* Ca4Pd3Pt3Be2 (space group No. 166): r²SCAN formation energy -0.79 eV per atom
* ordered Ge0.5Si0.5C (space group No. 122): HSEsol formation energy 0.02 eV per atom
* NiBe7C2 (space group I4/mmm): r²SCAN formation energy -0.25 eV per atom
* BaCu2GaS4 (space group No. 40): PBE formation energy -0.88 eV per atom
* AuGaTe2 (space group No. 122): r²SCAN+rVV10 formation energy -0.22 eV per atom
* EuB2OF6 (space group No. 2): r²SCAN+rVV10 formation energy -3.36 eV per atom
* RbInSn2Te6 (space group P1): r²SCAN+rVV10 formation energy -0.45 eV per atom
* KMgInAs2 (space group P2/m): HSEsol formation energy -0.64 eV per atom